diffusion of the Si vacancy along the coincidence interface of tetragonal MoSi2(110) with two sheets of graphene, 4:13 coincidence cell, 13.9° rotation, graphene strained 2.1% and 1.8% | rev-vdW-DF2 (remark: the same calculation in r2SCAN missed its lab check; an idealized interface) | segregation energy from the same defect in bulk MoSi2 (negative if bound) -1.00 eV
diffusion of the interstitial O along the coincidence interface of tetragonal MoSi2(110) with N-terminated TiN(111), matched at 4:9 surface cells, rotated by 0.1°, TiN strained by 0.9% and 0.6% | DFT (PBEsol) (remark: the same calculation in r2SCAN missed its lab check; an idealized interface) | segregation energy from the same defect in bulk MoSi2 (negative if bound) -3.37 eV